Computed values

crystal, symmetry, functional, mean atomic volume [Å³ per atom]
YSc2GaN4, Pmm2, DFT (PBEsol), 14